First-principles data

| formula | space group | functional | remark | energy of formation [eV/atom] |
|---|---|---|---|---|
| BaMgAg | I4/mmm | rSCAN | - | -0.18 |
| LaAu2ZnSi | I-4m2 | r2SCAN+SOC | - | -0.67 |
| CuZn₄ | I4/mmm | HSE06 | - | -0.02 |
| Pb5SSeTe3 | R3m | r²SCAN | - | -0.38 |
| HfLi₂RbCsSe₄ | P2 | optB86b-vdW | doubtful: it includes the strain energy of another functional's geometry | -1.36 |
| AgNi | R3̄m | TM | - | 0.22 |
| Y2CuAu | Fm-3m | PET-OMat-S (machine-learned potential) | - | -0.56 |
| Zn₃Hg₂MgO₆ | P3m1 | MACE-MPA-0+D3(BJ) (machine-learned potential) | - | -1.33 |
| ZnCdMg₂TeSe₃ | Pmm2 | HSE06 | - | -1.02 |
| ZrTa2C | Cmmm | PBEsol | - | -0.45 |
| Zn₂HgMgTe₄ | P4̄m2 | r²SCAN | - | -0.58 |
| ZrTiN2 | Pmmn | PET-MAD-S 1.6 (machine-learned potential) | - | -1.93 |
| ordered In₀.₂₅Ga₀.₅Al₀.₂₅ | R3̄m | PET-MAD-S 1.6 (machine-learned potential) | - | 0.13 |
| AgScTe₂ | P4̄2₁m | MS0 | - | -0.87 |
| NbTa₃Sb₄O₄ | P1 | r²SCAN | - | -1.20 |
| VScBa₂O₆ | Fm3̄m | vdW-DF-C09 | doubtful: it includes the strain energy of another functional's geometry | -3.35 |